Computed values

According to GGA-PBE, the neutral oxygen vacancy (site 1 of 3) in Ba3Zr2O7 in I4/mmm (24-atom cell) has a computed largest energy gap near the Fermi level of 2.383 eV and a computed HOMO-LUMO energy gap ΔEHL of 0.080 eV.
According to HSE06@PBE, ordered Ga0.5Al0.5Sb in P3m1 has a computed largest energy gap near the Fermi level of 0.920 eV and a computed HOMO-LUMO energy gap ΔEHL of 0.920 eV.
At the HSE06@PBE level, BaPbSSe in R3m shows a computed largest energy gap near the Fermi level of 2.398 eV and a computed HOMO-LUMO energy gap ΔEHL of 2.398 eV.
At the GGA-PBEsol level, Ge2N2O in Cm shows a computed largest energy gap near the Fermi level of 2.673 eV and a computed HOMO-LUMO energy gap ΔEHL of 2.673 eV.
According to HSEsol, Si3GeC4 in P-43m has a computed largest energy gap near the Fermi level of 2.399 eV and a computed HOMO-LUMO energy gap ΔEHL of 2.399 eV.
According to r2SCAN+D3(BJ), InGa3Al2N6 in P3m1 has a computed largest energy gap near the Fermi level of 1.272 eV and a computed HOMO-LUMO energy gap ΔEHL of 1.272 eV.
According to GGA-PBEsol, HfZr2TiO8 in C222 has a computed largest energy gap near the Fermi level of 2.991 eV and a computed HOMO-LUMO energy gap ΔEHL of 2.991 eV.
According to r2SCANh, arsenic incorporated on the sulfur sublattice in BaPbS2 in R-3m (1 in 14) has a computed largest energy gap near the Fermi level of 1.585 eV, a computed HOMO-LUMO energy gap ΔEHL of 0.598 eV, a total spin moment per cell of 1 μ_B and a maximum atom-resolved spin moment of 0.251 μ_B.